Simulation summary

Crystal; Case; Functional; Remark; log10 of the zero-point-energy-corrected forward reaction frequency in Hz (s⁻¹) at 125 °C; log10 of the zero-point-energy-corrected forward reaction frequency in Hz (s⁻¹) at 400 °C
a Si dangling bond (backed by three O) near the interface of SiO2 on Si(110); 4.3 Å into the amorphous SiO2 from interface 2, total charge 0, reaction: Si-H + HCl → Si-Cl + H2; r2SCAN+rVV10 + transition-state theory with a kT/h prefactor; "one path at one site in one model; the reactants have a lower arrangement; not checked against measurements"; 1.2; 6.2